According to r2SCAN, TiTa3V3Cr5 [#6] has a theoretical density of 9.90 g cm⁻³, a decomposition energy (negative if stable) of 26 meV atom⁻¹, an E_coh per atom of 5.05 eV per atom and a DOS(E_F) of 0.46 per eV per atom.
According to r2SCAN, Hf6AgAu [P4/mmm] has a theoretical density of 13.75 g cm⁻³, a decomposition energy (negative if stable) of 45 meV atom⁻¹, an E_coh per atom of 5.73 eV per atom and a DOS(E_F) of 0.73 per eV per atom.
At the r2SCAN+rVV10 with HSE06 band edges level, wolframite InNbO4(010) covered by rhombohedral AlF3(01-12) shows a valence band offset of the film with respect to the substrate of -2.70 eV and a conduction band offset of the film with respect to the substrate of 3.17 eV.
According to r2SCAN+rVV10 with HSE06 band edges, cubic GaP(110) covered by cubic CaS(100) has a valence band offset of the film with respect to the substrate of -0.864 eV and a conduction band offset of the film with respect to the substrate of 0.319 eV.
At the r2SCAN+rVV10 level, a ferroelectric orthorhombic ZrO2(100)/orthorhombic BiVO4(010) junction shows an interface separation energy of 1.88 J/m², a shortest interatomic distance across the interface of 2.30 angstrom and an interface dipole potential of 0.0194 eV.
According to r2SCAN+rVV10, P6/mmm YSi2(10-10) on Fm-3m CaS(100) (remark: this method failed a lab check: work of separation) has an interface separation energy of 0.545 J/m².
At the r2SCAN+rVV10 with HSE06 band edges level, orthorhombic Ba3P4(010) covered by cubic NaBr(100), fit 3 shows a valence band offset of the film with respect to the substrate of -3.24 eV and a conduction band offset of the film with respect to the substrate of 1.03 eV.
According to r2SCAN+rVV10 with HSE06 band edges, a film of hexagonal C(0001) on cubic ZnS(110) (remark: this method failed a lab check: a barrier's change between two metals on one substrate) has an electron barrier height of 1.32 eV and a hole barrier height of 2.08 eV.
At the r2SCAN+rVV10 level, a marcasite-type CuSe2(010)/rhombohedral InF3(10-14) junction, fit 2 shows a shortest interatomic distance across the interface of 2.13 angstrom and an interface dipole potential of -2.43 eV.
According to r2SCAN+rVV10, a cubic NaCl(110)/cubic BAs(110) junction has an interface separation energy of 0.298 J/m², a shortest interatomic distance across the interface of 1.92 angstrom and an interface dipole potential of -1.34 eV.
At the r2SCAN+rVV10 with HSE06 band edges level, P63/mmc Ti(0001) on R-3m Ca2AsI(0001) (remark: this method failed a lab check: a barrier's change between two metals on one substrate) shows an electron barrier height of 1.18 eV and a hole barrier height of 0.923 eV.
According to r2SCAN+rVV10, Pnnm InS(010) on Pm-3m CsCl(110) has an interface separation energy of 0.345 J/m², a shortest interatomic distance across the interface of 2.48 angstrom and an interface dipole potential of 2.12 eV.
At the r2SCAN+rVV10 with HSE06 band edges level, Fm-3m DyH2(111) on Fm-3m SrF2(111), fit 2 (remark: this method failed a lab check: a barrier's change between two metals on one substrate; 4f levels left out) shows an electron barrier height of 1.46 eV and a hole barrier height of 7.61 eV.
At the r2SCAN level, LiZnBe5BO8 (112) [#111] shows a γ_surf of 1.9 J/m².
According to r2SCAN+rVV10, Pnma PbCl2(001) on R-3m Ca2AsI(0001) has an interface separation energy of 0.372 J/m², a shortest interatomic distance across the interface of 3.02 angstrom and an interface dipole potential of -0.771 eV.
According to r2SCAN+rVV10, a cubic BaF2(111)/trigonal CaI2(0001) junction has an interface separation energy of 0.259 J/m², a shortest interatomic distance across the interface of 3.64 angstrom and an interface dipole potential of -0.00927 eV.
At the r2SCAN level, CaZnHf2O6 [#148] shows a bulk modulus K of 151 GPa.
At the r2SCAN+rVV10 level, a zinc-blende AlSb(110)/trigonal MgAl2C2(10-11) junction, fit 3 shows an interface separation energy of 0.712 J/m², a shortest interatomic distance across the interface of 2.03 angstrom and an interface dipole potential of 0.972 eV.
According to r2SCAN, Fe6Be2N [#225] has a ΔH_f of 0.0 eV per atom.
According to r2SCAN, Nb5GaSn3 [P63/mcm] has a bulk modulus K of 160 GPa.
According to r2SCAN+rVV10, an antifluorite Li2O(111)/hexagonal BN(0001) junction has an interface separation energy of 0.309 J/m², a shortest interatomic distance across the interface of 2.70 angstrom and an interface dipole potential of 0.172 eV.
According to r2SCAN, gamma-TiAl [P4/mmm] has a volume per atom of 16 Å^3/atom.
According to HSE06 + SOC, the interface of InAs with Al0.5625Ga0.4375P0.3125Sb0.6875, pseudomorphic on InP(001) has a conduction band offset of the second layer with respect to the first layer of 1.14 eV, a valence band offset of the first layer with respect to the second layer of -0.128 eV, a calculated band gap of the first layer of 0.319 eV and a calculated band gap of the second layer of 1.33 eV.
According to r2SCAN+rVV10 with HSE06 band edges, orthorhombic BaTiO3(100) covered by cubic ZnSe2(100) has a valence band offset of the film with respect to the substrate of 1.88 eV and a conduction band offset of the film with respect to the substrate of 0.0171 eV.